Computed values

Formula  Symmetry  Theory  Shear modulus μ [GPa]  Modulus of elasticity in tension [GPa]  experimental value
Bi2Se3  Fddd, No. 70  r²SCAN+rVV10  19  47  Bi2Se3 (R-3m): Young's modulus 110.2 GPa (Se-deficient, Bi-rich, c-axis-oriented film on InP(111), nanoindentation)